- LaYIr2AlGa2 [Cm], superlattice with 2/2 periodicity: HSE12s calculated band gap 0.00 eV
- Pd2AlCu [P4/mmm], 1 + 1 superlattice: HSE06 calculated band gap 0.00 eV
- MoWGe4 [Cmmm], superlattice with 1/1 periodicity: LDA calculated band gap 0.00 eV
- Al2PSb [R-3m]: r2SCAN calculated band gap 0.00 eV
- MgHgS2 [I-42d]: TASK calculated band gap 2.63 eV
- Sc2Se3, 2D form, 2L, θ = 180°, Se aligned over a deeper Se atom: N12-SX calculated band gap 2.29 eV
- CdZnS2 [R3m]: HSE06@PBE calculated band gap 2.30 eV
- CdNiSn2N4 [I-4], 1 + 1 superlattice: PBEsol+DMFT calculated band gap 0.00 eV
- TiRhCu4 [F-43m]: HSE06 calculated band gap 0.00 eV
- BaAlSnH [P3m1]: HSE03 calculated band gap 0.97 eV
- white tin (Sn): rSCAN calculated band gap 0.00 eV; vs lab value: band gap 0 eV (a metal, no gap)
- ZrO2 [P42/nmc]: RS-DDH calculated band gap 5.89 eV; vs lab value: band gap 5.8 eV (tetragonal)